With r2SCAN+rVV10, we obtain for ordered In0.25Al0.75Sb [No. 215] an E_form of -0.22 eV per atom. Calculations on ZnTe2O5 [No. 60] with DFT-r2SCAN yield an E_form of -1.21 eV per atom. With DFT-r2SCAN, we obtain for Ti4CuGa [No. 65] an E_form of -0.24 eV per atom. Calculations on Rb(H2S)(SH) [P-1] with r2SCAN+rVV10 yield an E_form of -0.54 eV per atom. Calculations on Cs3Pr2TmS6 [C2/m] with r2SCAN+rVV10 yield an E_form of -2.13 eV per atom. Calculations on PrMn2Ge2 [No. 139] with DFT-r2SCAN yield an E_form of -0.62 eV per atom. Calculations on BaAgAuZn2 [No. 44] with DFT-r2SCAN yield an E_form of -0.35 eV per atom. Calculations on C6H6CdN4O4 [P-1] with r2SCAN+rVV10 yield an E_form of -0.32 eV per atom. Calculations on BaSrAgBi [No. 216] with r2SCAN+rVV10 yield an E_form of -0.75 eV per atom. Calculations on RbCa2NpO6 [No. 146] with DFT-r2SCAN yield an E_form of -2.85 eV per atom. Calculations on FeAuBr3Cl [No. 1] with r2SCAN+U+rVV10 yield an E_form of -0.48 eV per atom. With DFT-r2SCAN, we obtain for VW2MnB4 [No. 25] an E_form of -0.55 eV per atom. With DFT-r2SCAN, we obtain for LaYCuZn [P4mm] an E_form of -0.25 eV per atom. With r2SCAN+rVV10, we obtain for Ca3BiP [No. 127] an E_form of -1.20 eV per atom. Calculations on Ca3Ni2Sn7 [No. 65] with DFT-r2SCAN yield an E_form of -0.44 eV per atom. Calculations on K3WO(SH)S3 [Pmn21] with r2SCAN+rVV10 yield an E_form of -1.31 eV per atom. With r2SCAN+U, we obtain for Ag2CuMnF8 [No. 119] an E_form of -1.83 eV per atom. With DFT-r2SCAN, we obtain for KCaBO3 [No. 194] an E_form of -2.77 eV per atom. Calculations on RbHgIrCl6 [P312] with r2SCAN+rVV10 yield an E_form of -1.13 eV per atom. Calculations on YMgGa [P-62m] with DFT-r2SCAN yield an E_form of -0.58 eV per atom. Calculations on Ba4Ir2CuZn [No. 187] with r2SCAN+rVV10 yield an E_form of -0.21 eV per atom. With r2SCAN+U, we obtain for Rb2Co3AcF12 [No. 148] an E_form of -2.95 eV per atom. With r2SCAN+rVV10, we obtain for C12H30Cl3CoN6 [R-3] an E_form of -0.26 eV per atom. With DFT-r2SCAN, we obtain for V2Mn3Ge2 [No. 160] an E_form of -0.19 eV per atom.